Computed values

| crystal | symmetry | system | functional | m_Cd, lowest-energy state [Bohr magnetons] | relaxation volume in the lowest-energy state [Å³] | minimum Cd-Si distance in the ground state [Å] | minimum Cd-Ti distance in the ground state [Å] |
|---|---|---|---|---|---|---|---|
| orthorhombic titanium disilicide (TiSi2) | Cmcm, orthorhombic | Cd_{i} migration, lattice constants a < c < b | r2SCAN | 0 | 28.3 | 2.50 | 2.75 |